First-principles data

Compound  Symmetry  Case  Functional  Remark  Result
Al3 As1 S3  Cm, No. 8  -  DFT-r2SCAN  -  electron effective mass 0.40 electron masses
N4 U1 W1  P4/mmm, No. 123  +1% biaxial strain in the (001) plane  DFT-r2SCAN  -  lattice constant a 3.632 Å; lattice constant c 5.041 Å; density 11.94 g/cm³; mean distance to the nearest neighbour 2.187 Å; shortest distance from N to its first shell of neighbours 2.174 Å; longest distance from N to its first shell of neighbours 2.648 Å
Co2GeSi  Pmma  on the lattice of Pt2GeSi  DFT-PBEsol  -  magnetic moment 0.4 μB per atom
Ge1 Ni3 S4  Pmm2, No. 25  -  DFT-PBEsol  without LO-TO splitting  highest zone-center phonon 370 cm⁻¹